First-principles data

Compound  Symmetry  System  Functional  Remark  Formation enthalpy [eV]
monoclinic Al<sub>2</sub>Ga<sub>3</sub>P<sub>3</sub>Sb<sub>2</sub>  Cm, no. 8  neutral P on the Al site (P<sub>Al</sub>), 30-atom cell, from the pure elements  HSE  doubtful: it includes the strain energy of another functional's geometry  3.09
trigonal AgBa<sub>2</sub>  P31m, no. 157  neutral vacancy on the Ba sublattice (V<sub>Ba</sub>) (11-fold site), 27-atom cell, Ba-rich  GGA-PBEsol  -  0.61
tetragonal BiCu<sub>2</sub>Pd<sub>9</sub>  P4/mmm, no. 123  neutral Bi on the Cu site (Bi<sub>Cu</sub>), 24-atom cell, from the pure elements  PET-OMAD-S (machine-learned potential)  -  -0.80
orthorhombic ZrCuTlSe<sub>3</sub>  Cmcm, no. 63  neutral vacancy on the Se sublattice (V<sub>Se</sub>) (4-fold site), 36-atom cell, from the pure elements  PET-OMat-S (machine-learned potential)  -  2.51
monoclinic SbP<sub>5</sub>  Cm, no. 8  neutral vacancy on the P sublattice (V<sub>P</sub>) (site 4 of 5), 60-atom cell, Sb-rich  TM  doubtful: it includes the strain energy of another functional's geometry  1.48
orthorhombic SnCa<sub>3</sub>F<sub>2</sub>  Cmcm, no. 63  neutral vacancy on the Sn sublattice (V<sub>Sn</sub>), 24-atom cell, from the pure elements  LDA  doubtful: it includes the strain energy of another functional's geometry  3.75
tetragonal cadmium iron oxide  I4<sub>1</sub>/amd, no. 141  neutral vacancy on the Cd sublattice (V<sub>Cd</sub>), 28-atom cell, from the pure elements  HSE  doubtful: it includes the strain energy of another functional's geometry  5.88
LaNb2Ni9  C2/m  neutral Ni vacancy (10-fold site), 36-atom cell, from the pure elements  PET-OMat-S (machine-learned potential)  -  1.79